DFT results

Sr4NiAu [P21/m, no. 11] / r2SCAN / volume: 38 Å³ per atom
AcHO [P-43m, no. 215] / the Bethe-Salpeter equation (on r²SCAN's bands) / binding energy of the lowest singlet exciton by the Bethe-Salpeter equation: 0.699 eV / height of the first bright exciton above the lowest singlet: 0.000 meV / total oscillator strength of the first bright exciton: 1.10 per nm³ / best-polarised oscillator strength of the first bright exciton: 1.1 per nm³ / height of the lowest singlet exciton above the lowest triplet: 175.0 meV